Computed values

Formula, Space group, Case, Functional, Result
B1 CdO, -, -, TPSS, average DOS within approximately ±0.2 eV of the Fermi level 0.042 states/eV per atom
Zr2Ni, "I4/mcm, #140", -, LDA (VWN), average DOS within approximately ±0.2 eV of the Fermi level 1.030 states/eV per atom
CsCl-type RhAl, -, P = 4.5 GPa, r²SCAN, average DOS within approximately ±0.2 eV of the Fermi level 0.230 states/eV per atom; mean Fermi speed 6.287 10⁵ m/s; ħω_p (directional average) 5.025 eV; orientation-averaged ρλ product 17.31 10⁻¹⁶ Ω m²
HfTaVC2, "R3m, #160", lattice fixed to that of TiTaVC2, GGA-PBEsol, "average DOS within approximately ±0.2 eV of the Fermi level 0.366 states/eV per atom; ħω_p (directional average) 3.042 eV; unscreened plasma energy in the basal plane 3.135 eV; bare c-axis plasma frequency ωp,c 2.847 eV; orientation-averaged ρλ product 18.55 10⁻¹⁶ Ω m²; ab-plane ρ × λ 17.13 10⁻¹⁶ Ω m²"
TiB2, "P6/mmm, #191", lattice fixed to that of ZrB2, GGA-PBEsol, average DOS within approximately ±0.2 eV of the Fermi level 0.157 states/eV per atom; mean Fermi speed 4.234 10⁵ m/s; ħω_p (directional average) 3.344 eV; unscreened plasma energy in the basal plane 3.378 eV; orientation-averaged ρλ product 24.62 10⁻¹⁶ Ω m²; ab-plane ρ × λ 23.70 10⁻¹⁶ Ω m²
NbSiC2, "P-4m2, #115", -, GGA-PBEsol, average DOS within approximately ±0.2 eV of the Fermi level 0.631 states/eV per atom; mean Fermi speed 3.516 10⁵ m/s; Voigt–Reuss–Hill shear modulus 45.65 GPa; Young's modulus (Voigt–Reuss–Hill average) 127.2 GPa; elastic modulus C11 344.5 GPa; elastic modulus C12 88.33 GPa
NiAs-type SnCu, -, uniaxial [0001] strain of -2%, LDA, average DOS within approximately ±0.2 eV of the Fermi level 0.312 states/eV per atom; mean Fermi speed 11.88 10⁵ m/s; strain energy per atom 3.729 meV/atom
Hg2STe, "R3m, #160", -, GGA-PBEsol, average DOS within approximately ±0.2 eV of the Fermi level 0.080 states/eV per atom; Voigt–Reuss–Hill shear modulus 13.24 GPa; Young's modulus (Voigt–Reuss–Hill average) 36.37 GPa; elastic modulus C11 69.67 GPa; elastic modulus C12 36.75 GPa; elastic modulus C13 34.87 GPa
α-Sn, -, +1.5% (001) biaxial strain, r²SCAN, average DOS within approximately ±0.2 eV of the Fermi level 0.037 states/eV per atom; strain energy per atom 3.290 meV/atom; half-trace of the in-plane stress tensor (compression negative) 0.966 GPa
HfSiC2, "P-4m2, #115", lattice fixed to that of GeSiC2, GGA-PBEsol, average DOS within approximately ±0.2 eV of the Fermi level 0.080 states/eV per atom
NbMo2, "P-3m1, #164", -, LDA, "average DOS within approximately ±0.2 eV of the Fermi level 0.533 states/eV per atom; mean Fermi speed 7.717 10⁵ m/s; ħω_p (directional average) 8.375 eV; unscreened plasma energy in the basal plane 8.332 eV; bare c-axis plasma frequency ωp,c 8.460 eV; orientation-averaged ρλ product 6.562 10⁻¹⁶ Ω m²"
V3Ge, Pm-3n, on the lattice of V3Sn, GGA-PBEsol, average DOS within approximately ±0.2 eV of the Fermi level 1.524 states/eV per atom
NbAlC, P4/nmm, -, LAK, average DOS within approximately ±0.2 eV of the Fermi level 0.429 states/eV per atom
V3HfCN3, P4mm, on the lattice of Ti3HfCN3, GGA-PBEsol, average DOS within approximately ±0.2 eV of the Fermi level 0.846 states/eV per atom; spin polarization ratio near the Fermi energy 12.09 %; largest local magnetic moment (spin contribution) 0.439 μ_B
NbCo2Al, "P4/mmm, #123", -, GGA-PBEsol, average DOS within approximately ±0.2 eV of the Fermi level 0.715 states/eV per atom; mean Fermi speed 3.880 10⁵ m/s; Voigt–Reuss–Hill shear modulus 99.67 GPa; Young's modulus (Voigt–Reuss–Hill average) 258.2 GPa; elastic modulus C11 334.1 GPa; elastic modulus C12 135.7 GPa
W3Mo, "Pm-3m, #221", -, WC, average DOS within approximately ±0.2 eV of the Fermi level 1.273 states/eV per atom; mean Fermi speed 4.295 10⁵ m/s